Simulation summary

* Ti4SnN2O [P-6m2], neutral point defect V_Ti (3-fold site), 32-atom cell: HSE06 hybrid DFT density of states within about 0.4 eV of the Fermi energy 0.378 states/eV per atom
* ZrTi2SnS8 [P3m1], point defect As_S (site 2 of 8), 1 in 24: r2SCAN+D3(BJ) substitution energy 3.04 eV
* FeTlO3 [R-3]: HSE06 hybrid DFT (remark: not the ground state) calculated VBM–CBM gap 0.00 eV
* NiAg11Sn4 [Pmm2], point defect In_Sn (site 1 of 4), 1 in 8: MACE-MPA-0 (machine-learned potential) substitution energy -0.10 eV
* CaCuPtO4 [Imma], point defect F_O (4-fold site), 1 in 16: r2SCAN meta-GGA cell parameter a 5.740 angstrom, unit-cell parameter b 6.100 angstrom, cell length c 9.984 angstrom, avg. dopant–NN distance (4 neighbors) 2.494 angstrom, relative change in volume per atom -2.412 %
* SnSi6CGe6 [Cm], point defect As_Ge (site 6 of 6), 1 in 18: DFT-LDA (remark: doubtful: it includes the strain energy of another functional's geometry) substitution energy -0.10 eV
* MgAl2O4 [I41/amd], As substituting for Mg, 1 in 4: GGA-PBEsol calculated HOMO-LUMO gap 0.358 eV
* (100) Li2EuGeS4 surface [I-42m], 6.5 Å film: HISS ionization potential 6.59 eV
* Y3Si [Pnma], neutral Y vacancy (3-fold site), 32-atom cell: r2SCAN+rVV10 density of states within about 0.4 eV of the Fermi energy 1.090 states/eV per atom
* Ga2BAs2Sb [Imm2]: r2SCAN meta-GGA hole effective mass (harmonic mean over directions) 0.141 m₀
* RuNi2Cu [P4/mmm]: r2SCAN meta-GGA density of states within about 0.2 eV of the Fermi energy 1.136 states/eV per atom, average band velocity magnitude at EF 2.587 10⁵ m/s
* Ag2SnSbTe4 [P2/m], neutral point defect V_Sn, 32-atom cell: r2SCAN meta-GGA average outward relaxation of the first-neighbor shell around the defect 0.081 angstrom, maximum atomic displacement in the host lattice 0.185 angstrom
* CuC4N2H4Cl2, Cd substituting for Cu in a sheet, 1 in 4: r2SCAN meta-GGA (remark: doubtful: two programs disagree under PBEsol) total magnetization of the cell 3 Bohr magnetons, largest local magnetic moment (spin contribution) 0.622 Bohr magnetons
* MgCo6Zn6 [Immm], neutral point defect V_Co (site 1 of 2), 26-atom cell, from the pure elements: GGA-PBEsol E_f 1.22 eV
* (0001) MgPt3Ga3 surface [R-3], 11.5 Å film: r2SCAN meta-GGA work function Φ 3.76 eV
* (010) Ti3Mo5 surface [C2/m], 4.5 Å film: r2SCAN+D3(BJ)-ATM work function Φ 4.57 eV